{"formula": "Zn3AuMg4", "sg": "R-3m, #166", "xc": "PBEsol", "DOS near EF (about ±0.4 eV) [states/eV per atom]": 0.301}
{"formula": "Li5Tl2", "sg": "R-3m", "case": "neutral Li vacancy (site 1 of 3), 28-atom cell", "xc": "r²SCAN", "avg. 1NN radial relaxation around the defect (+ outward, − inward) [Å]": -0.032, "maximum atomic displacement in the host lattice [Å]": 0.147}
{"formula": "ZrV3C4", "sg": "R-3m", "xc": "r²SCAN", "DOS near EF (about ±0.4 eV) [states/eV per atom]": 0.465}
{"formula": "NbTaCN", "sg": "R-3m, #166", "xc": "r²SCAN", "DOS near EF (about ±0.4 eV) [states/eV per atom]": 0.295}
{"formula": "rhombohedral BiFeO3", "sg": "R3c", "case": "Nb substituting for Bi, 1 in 8", "xc": "r²SCAN", "total spin moment per cell [μ_B]": 2, "highest spin magnetic moment among all atomic sites [μ_B]": 3.864}
{"formula": "LaRhPdSbAs", "case": "(100) film, about 9 Å thick (on the ordered crystal's own axes), with Ir for the outermost Rh", "xc": "PBEsol", "average nearest-neighbour interatomic distance [Å]": 2.635, "thickness excluding van der Waals radii [Å]": 7.275, "substituent–host nearest-neighbor distance in the film [Å]": 2.385}
{"formula": "Al4Ga3ZnCa2", "sg": "P-4m2, #115", "case": "neutral vacancy on the gallium sublattice (4-fold site), calculated in a cell of 30 atoms", "xc": "PBEsol", "DOS near EF (about ±0.4 eV) [states/eV per atom]": 0.322}
{"formula": "Al4CoY2Ge2(101) slab", "sg": "I4/mmm, #139", "case": "t_film = 8.0 Å", "xc": "PBEsol", "work function [eV]": 3.9}